Formula & Symmetry & Case & Method & Remark & Calculated band gap [eV] & lab value \\
\hline
AsGa3N4 & P3m1, no. 156 & - & GGA-PBE & - & 0.23 & - \\
ordered AlP0.5Sb0.5 & P-4m2, no. 115 & +2.4% [100] uniaxial strain & GGA-PBE & - & 0.52 & - \\
KNbS3 & R3m, no. 160 & +1.5% strain along [0001], no Poisson relaxation & GGA-PBE & - & 0.56 & - \\
ordered Ge0.25Si0.75O2 & C2/m, no. 12 & -1.6% biaxial strain parallel to (001) & HSE06@PBE & - & 6.27 & - \\
ordered Sc0.75In0.25N & R-3m, no. 166 & -4.5% [0001] uniaxial strain & LAK & - & 1.23 & - \\
W4SSe7 & Pm & - & GW (G₀W₀@PBE) & doubtful: the k-points may have missed a band edge, or a crossing of bands & 1.15 & - \\
GeSi2O6 & C222, no. 21 & -1.5% biaxial strain parallel to (001) & HSE06@PBE & - & 6.56 & - \\
low cristobalite (SiO2) & - & - & HSEsol & - & 7.36 & SiO2 (phase not stated): band gap = 9.0 eV (300 K) \\
ordered InAs0.75P0.25 & P-43m, no. 215 & +0.75% [001] uniaxial strain & revTPSS & - & 0.00 & - \\
HfSi2GeO8 & P-1, no. 2 & P = 12 GPa & r²SCAN & - & 3.75 & - \\
Zn3S2Se & P3m1, no. 156 & ordered, space group P3m1, 33% unlike pairs & r2SCAN+D3(BJ) & - & 2.16 & - \\
Li2SrTaNbO7 & P4/mmm, no. 123 & - & HSE06@PBE & - & 3.56 & - \\